Q: What does DFT (r2SCAN) give for TaN (P-6m2)?
A: The energy of formation is -1.27 eV per atom.
Measurements on TaN (hexagonal) find a formation enthalpy of -251 kJ/mol (298 K).

Task: estimate the DFT (r2SCAN) result for monoclinic VInO2 (C2/m).
Answer: energy of formation -2.00 eV per atom

Q: What does DFT (r2SCAN) give for rhombohedral AgY4Ge2Si3 (R-3m)?
A: The energy of formation is -0.74 eV per atom.

Task: estimate the r²SCAN+rVV10 result for rhombohedral Zr3Sc5N8 (R-3m).
Answer: energy of formation -2.21 eV per atom